Calculated properties

Compound  Case  Functional  Remark  Result
amorphous phase of In-Ga-Zn-O with 5:1:3 cation stoichiometry  O atom (bonded to 1 In, 2 Ga and 1 Zn; 2.76 Å from the defect) at an O vacancy (charge +2; the missing O was bonded to 1 Ga and 2 Zn; nearest metals Zn at 2.4 Å, Zn at 2.5 Å, Ga at 2.7 Å, In at 2.9 Å and Ga at 3.4 Å)  r2SCAN  such values missed their lab check; a learned potential made the glass; the sign means little, as η is near 1  ¹⁷O NMR quadrupolar coupling parameter C_Q 3.34 MHz; EFG asymmetry parameter η 0.97
amorphous InGaZnO₄ with a low mass density of 4.75 g cm⁻³  O atom (bonded to 1 In and 2 Ga; 3.92 Å from the defect) at interstitial H (charge -1; as a hydroxyl; nearest metals In at 2.7 Å, In at 2.8 Å, In at 2.8 Å, Ga at 2.8 Å and Ga at 2.9 Å)  LAK on r2SCAN geometries  such values missed their lab check; a learned potential made the glass; it may ionize in a larger cell; metals trap two of the electrons, and in HSE06 such forms are almost never as stable as charge +1; includes a lasting rearrangement of the glass  ¹⁷O NMR quadrupolar coupling parameter C_Q 4.65 MHz